We ran PBEsol on C2GeSi (P3m1) and found that its volume is 12 Å³/atom.
When AlAg₂BTe₂Se₂ (C2) is calculated with r²SCAN, the formation energy from the elements is -0.3 eV per atom.
When Sn₂CGe (P6₃mc) (under biaxial strain of -2.4% in the (10-10) plane) is calculated with PET-OMat-S (machine-learned potential), the E_strain is 9.790 meV atom⁻¹ and the mean in-plane stress (negative in compression) is -2.934 GPa.
We ran r2SCAN+rVV10 on Bi₄P₂S₃ (P-3m1) and found that its effective mass of electrons is 0.15 m_0.